Calculated properties

| Crystal | Case | Theory | Remark | Initial-state chemical shift of the Ga 1s binding energy from its mean in the defect-free film [eV] | Change in the atom's initial-state Ga 1s binding energy on introducing the defect [eV] |
|---|---|---|---|---|---|
| amorphous InGaZnO4 of low density (5.53 g/cm³) | Ga atom (neighbours O at 1.80, 1.82 and 1.95 Å; H at 1.59 Å; nearest metal Zn at 3.00 Å; 1.59 Å from the defect) at an O vacancy holding one H (charge -1; as H on metal; the missing O was bonded to 1 Ga and 2 Zn; nearest metals Ga at 1.8 Å, Zn at 2.1 Å, Zn at 2.6 Å, In at 2.9 Å and Ga at 3.1 Å) | r²SCAN | not checked against measurements; a learned potential made the glass; the structure isn't a minimum in HSE06; it may ionize in a larger cell; metals trap two of the electrons, and in HSE06 such forms are almost never as stable as charge +1; includes a lasting rearrangement of the glass; without the cell's charged background, about 0.2 eV higher per unit of positive charge; with the core hole its sign may differ | 0.14 | 0.28 |